Computed values

| Crystal | Symmetry | Functional | Remark | top zone-centre optical mode [cm^-1] |
|---|---|---|---|---|
| LaPdAuSn2 | P4/nmm | PET-MAD-S 1.6 (machine-learned potential) | without LO-TO splitting | 204 |
| Cu7Co | P-6m2, hexagonal | SevenNet-0 (machine-learned potential) | without LO-TO splitting | 246 |
| CdZn2O3 | Cmc2_1, orthorhombic | HSE | without LO-TO splitting | 538 |
| NbPb2O4 | I4/mmm, tetragonal | GGA-PBEsol | without LO-TO splitting | 545 |
| Cu4Zn2SiGeO4Te4 | Amm2 | MACE-MPA-0 (machine-learned potential) | doubtful: it relaxed to a cell whose proportions differ from the given one's by over 8%; without LO-TO splitting | 681 |
| Sc2Hf5N3 | R-3m, rhombohedral | PET-MAD-S 1.6 (machine-learned potential) | without LO-TO splitting | 493 |
| Pb2CuAgBa | P4/nmm, tetragonal | GGA-PBEsol | without LO-TO splitting | 159 |
| In2KAgO2 | Cm, monoclinic | MACE-MPA-0 (machine-learned potential) | without LO-TO splitting | 389 |
| W2Al2O7 | C2/m, monoclinic | GGA-PBEsol | without LO-TO splitting | 829 |
| Ba3PbO5 | P-43m | MACE-MPA-0 (machine-learned potential) | without LO-TO splitting | 569 |
| C14H14N4O4 | P-1, triclinic | r2SCAN+D3(BJ) | without LO-TO splitting | 3216 |
| AlIr4Ti5 | P4/mmm, tetragonal | GGA-PBEsol | without LO-TO splitting | 334 |